formula  system  functional  remark  barrier height measured from the adsorbed state [eV]  TS energy relative to separated reactants [eV]
methylated amorphous SiO2 with 2.8 × 10¹⁴ Si-CH3/cm² and 1.4 × 10¹⁴ OH/cm² (SiOCH model)  reaction GeH4 → GeH3* + H* (with the H going to the surface's O, opening one of the surface's Si-O bonds), 1.45 nm² cell  ωB97M-V//r2SCAN+rVV10  r2SCAN+rVV10 missed its lab check on barriers; a lower path may exist; one patch of a glass that a learned potential made; the slab may have a lower form  2.97  2.64